DFT results

At the DFT (r2SCAN) level, V4MnRu (Cmmm) shows a bulk modulus B_0 of 156 GPa.

According to DFT (r2SCAN), La2AuGa3 (Pmm2) has a bulk modulus B_0 of 72 GPa.

At the DFT (r2SCAN) level, Sr8In2P (C2/m) shows a bulk modulus B_0 of 17 GPa.

According to r2SCAN+rVV10, Sr2ZnAsP (Cmc2_1) has a bulk modulus B_0 of 48 GPa.